With DFT (PBEsol), we obtain for rhombohedral MgScAlO4 (R3m) (under 2 GPa pressure) a relative volume change of -1.111 %.
With DFT-LDA, we obtain for trigonal Ba2LaFe3O9 (P-3m1) (under 10 GPa pressure) a relative volume change of -4.547 %.
With DFT (PBEsol), we obtain for hexagonal PbTaTe3 (P63/mmc) (under 1 GPa pressure) a relative volume change of -1.882 %.
Calculations on hcp Ru (P63/mmc) (at 5 GPa) with DFT (PBEsol) yield a relative volume change of -1.375 %.
Calculations on tetragonal TaPtGe (P4/nmm) (under 2 GPa pressure) with r2SCAN meta-GGA yield a relative volume change of -1.222 %.
Calculations on trigonal CuAlTe2 (P3m1) (under 6 GPa pressure) with DFT (PBEsol) yield a relative volume change of -8.513 %.
With DFT (PBE), we obtain for tetragonal ordered PbHf0.5Ti0.5O3 (P4mm) (under 15 GPa pressure) a relative volume change of -9.505 %.
With DFT (PBEsol), we obtain for tetragonal Na2SnPbI6 (P4/mmm) (under 6 GPa pressure) a relative volume change of -19.21 %.
With DFT (PBEsol), we obtain for Zn2SSe (P3m1) (at 1.5 GPa) a relative volume change of -1.989 %.
Calculations on GeBiSbSe4 (I-4m2) (at 2 GPa) with DFT (PBEsol) yield a relative volume change of -3.221 %.
With DFT (PBEsol), we obtain for tetragonal InGeSbTe4 (I-4m2) (under 6 GPa pressure) a relative volume change of -9.832 %.
Calculations on tetragonal PbCaTi2O6 (P4/mmm) (under 3 GPa pressure) with DFT (PBEsol) yield a relative volume change of -1.516 %.
Calculations on hexagonal Ni7AuIn4 (P-6m2) (under 12 GPa pressure) with DFT (PBEsol) yield a relative volume change of -6.429 %.
With DFT (PBEsol), we obtain for GaAl6N7 (R3m) (at 5 GPa) a relative volume change of -2.354 %.
With DFT (PBE), we obtain for tetragonal PbAs2Sb2O9 (I4/mmm) (under 5 GPa pressure) a relative volume change of -5.167 %.
Calculations on rhombohedral HfZr2Nb2N5 (R3m) (under 8 GPa pressure) with r2SCAN meta-GGA yield a relative volume change of -2.605 %.
With DFT (PBE), we obtain for alpha-MgH2 (P42/mnm) (at 8 GPa) a relative volume change of -12.19 %.
With DFT-LDA, we obtain for hexagonal Ag3Sn (P-6m2) (under 2.5 GPa pressure) a relative volume change of -2.233 %.
With DFT (PBE), we obtain for tetragonal Sr2TiSnO6 (I4/m) (under 4 GPa pressure) a relative volume change of -2.459 %.
Calculations on trigonal V4CN3 (P3m1) (under 4.5 GPa pressure) with r2SCAN meta-GGA yield a relative volume change of -1.948 %.
Calculations on PbHgTe2 (R-3m) (at 3 GPa) with r2SCAN meta-GGA yield a relative volume change of -5.542 %.
Calculations on PbReS2Se2 (P3m1) (at 6 GPa) with rev-vdW-DF2 yield a relative volume change of -11.96 %.
With DFT (PBEsol), we obtain for tetragonal Pb2TiNbO6 (P4/mmm) (under 5 GPa pressure) a relative volume change of -2.463 %.
With DFT (PBE), we obtain for tetragonal HfSe2 (P42/nmc) (under 0.5 GPa pressure) a relative volume change of -0.630 %.